Compound & Space group & System & Theory & Remark & Result & expt. \\
\hline
titanium rhodium platinum germanide Ti2RhPtGe2 & #187 & - & OFR2 & - & volume 15 A^3/atom & - \\
Nb3MoRu2 & Cmmm & - & DFT (r2SCAN) & - & formation enthalpy -0.3 eV/atom & - \\
ordered Hg0.5Zn0.5SnAs2 & #82 & in the unit cell of HgZnSn2Sb4 & DFT (PBEsol) & - & lowest ω_opt(Γ) (< 0 if imaginary) 37.72 cm⁻¹ & - \\
lutetium lead iodide Lu2PbI2 & #166 & (0001) plane strained biaxially by -2.25%, remaining dimensions unchanged & r²SCAN+D3(BJ) & - & mean NN distance 3.009 Å; d_min(Pb–first shell) 2.953 Å; maximum first-shell bond length around lead 2.953 Å & - \\
Zr2NiZn & P4/mmm & - & DFT (PBEsol) & - & formation enthalpy -0.3 eV/atom & - \\
AgNi2Ga intermetallic & #123 & in the unit cell of PdNi2Ga & DFT (r2SCAN) & - & lowest ω_opt(Γ) (< 0 if imaginary) 96.00 cm⁻¹ & - \\
delafossite PdCoO2 & - & - & hybrid DFT (HSE06) & - & lowest ω_opt(Γ) (< 0 if imaginary) 172.4 cm⁻¹ & - \\
AlAgCu2 & P2/m & on the lattice of NiAgCu2 & hybrid DFT (HSE06) & - & N(E) within ~0.2 eV of EF 0.216 states/eV per atom; Fermi-surface average of vF 11.97 10⁵ m/s & - \\
BaAg2SiTe3Se & #8 & - & HLE16 & - & calculated E_gap 1.4 eV & - \\
zinc lanthanum nickel arsenide ZnLaNi2As2 & #164 & - & SevenNet-0 (machine-learned potential) & without LO-TO splitting & highest Γ-point phonon frequency 212 cm⁻¹ & - \\
nickel oxide & #166 & ε_[11-20] = -1.5%, uniaxial & DFT (r2SCAN) & - & total magnetic moment per atom 0.0 Bohr magnetons per atom & - \\
Au3Cu intermetallic & #139 & - & hybrid DFT (HSE06) & - & formation enthalpy 0.0 eV/atom & Au3Cu (phase not stated): formation enthalpy = -16.1 kJ/mol (298 K) \\
Nb3Se2 & R-3m & - & DFT (r2SCAN) & - & calculated E_gap 0.0 eV & - \\
HfZn2Si & P4/mmm & - & hybrid DFT (HSE06) & - & C13 68.11 GPa; C33 171.4 GPa; C44 70.99 GPa; Poisson's ratio νH in the Hill approximation 0.245; vL (polycrystal) 4.862 km s⁻¹; isotropic aggregate VS 2.825 km s⁻¹ & - \\
Ni3TeO6-type ScSbMn2O6 & - & - & PBEsol+DMFT & not the ground state & largest local d moment surviving at long times in the paramagnet 4.851 μ_B; maximum equal-time d-shell moment 4.866 μ_B & - \\
ordered In0.75Ga0.25P0.25As0.75 & #160 & - & DFT (PBEsol) & - & G_VRH 29.44 GPa; modulus of elasticity (Hill average) 75.89 GPa; C11 102.2 GPa; C12 39.53 GPa; C13 34.58 GPa; C33 117.9 GPa & - \\
monoclinic V6C5 & #12 & - & DFT (r2SCAN) & without LO-TO splitting & highest Γ-point phonon frequency 814 cm⁻¹ & - \\
GeNi3Si2 & P4mm & - & mBEEF & - & N(E) within ~0.2 eV of EF 0.532 states/eV per atom & - \\
Zr4Zn3In intermetallic & #123 & - & DFT (r2SCAN) & - & calculated E_gap 0.0 eV & - \\
gallium aluminum bismuth antimonide Ga3Al2Bi2Sb3 & #5 & - & PET-OMat-S (machine-learned potential) & - & formation enthalpy -0.1 eV/atom & - \\
Cs2SeI4 & #139 & -2.4% equibiaxial strain in (001) & DFT (PBEsol) & - & static dielectric constant 8 & - \\
ordered Ge0.5Sn0.5O2 & #14 & - & DFT (r2SCAN) & - & lowest ω_opt(Γ) (< 0 if imaginary) 138.2 cm⁻¹; average lattice thermal conductivity at 300 K 20.53 W m⁻¹ K⁻¹; directionally averaged lattice thermal conductivity at 300 K without isotope scattering 21.24 W m⁻¹ K⁻¹ & - \\
chalcopyrite copper gallium telluride & #122 & ε_[001] = +0.75%, uniaxial & MACE-MPA-0 (machine-learned potential) & without LO-TO splitting & highest Γ-point phonon frequency 192 cm⁻¹ & - \\
K4H3Br & #47 & - & DFT-LDA & - & bulk modulus B 18 GPa & - \\
BaSr2SiO5 & #69 & - & DFT (PBEsol) & doubtful: the cell and its end members may not have kept one structure & ΔE_mix vs. I4/mcm Ba3SiO5 and I4/mcm Sr3SiO5 42.85 meV/atom & - \\
Ti2Mo2Ru intermetallic & #139 & - & DFT (r2SCAN) & - & formation enthalpy -0.5 eV/atom & - \\
AlGa2PSb2 & #119 & - & SevenNet-l3i5 (machine-learned potential) & without LO-TO splitting & highest Γ-point phonon frequency 324 cm⁻¹ & - \\
Pd6FeCoAg4 intermetallic & #139 & - & PET-OMat-S (machine-learned potential) & not the ground state & isotropic aggregate VS 2.054 km s⁻¹; θD from the mean sound velocity 275.6 K & - \\
TaSe2H & #160 & - & rev-vdW-DF2 & - & formation enthalpy -0.8 eV/atom & - \\
In2ZnGeN4 & #82 & - & r²SCAN+D3(BJ)-ATM & - & volume 13 A^3/atom & - \\
barium stannate & #63 & - & DFT (PBEsol) & - & mass density 6.928 g/cm3; mean NN distance 2.210 Å; unit-cell edge length a 5.887 Å; unit-cell parameter b 10.19 Å; lattice parameter c 14.57 Å; mean distance between the tin site and the 6 closest atoms 2.064 Å & BaSnO3 (Pm-3m): density = 7.24 g/cm³ \\
silver zinc aluminum selenide AgZn2AlSe4 & #121 & - & vdW-DF3-opt2 & - & directional harmonic mean hole mass ⟨1/mh*⟩⁻¹ 0.287 m0 & - \\